Computed values

Task: estimate the ωB97M-V//ωB97X-D3(BJ) result for the gas-phase dissociative electron attachment e⁻ + SiF3(dmp) → SiF3⁻ + dmp (dmp: 3-dimethylaminopropyl) (remark: not checked against measurements).
Answer: thermochemical threshold energy at 0 K 1.95 eV